SiF₂N(CH₃)₂* dissociation to SiFN(CH₃)₂* + F* over Si-terminated HfSi(210) (lattice constants b < c < a) | rev-vdW-DF2 | Si-F distance in the transition state (breaking bond) 2.35 Å | magnitude of the transition state's imaginary frequency (rigid slab) 167 cm-1 | net Bader charge on the adsorbate in the transition state -0.90 e | zero-point correction to the forward barrier -0.03 eV